DFT results

An interstitial hydrogen atom adjacent to a substitutional tantalum impurity at the hafnium site in monoclinic hafnium oxide (P21/c) (charge -1, spin 1/2, about C1 symmetry, nucleus: Ta with 1 H at 1.79 Å and 7 O at 2.07 to 2.31 Å, part of the defect and with the most spin) was studied in PBEsol on HSE06 geometries, where its integrated spin magnetization in the atom's Voronoi volume equals 0.569 electrons.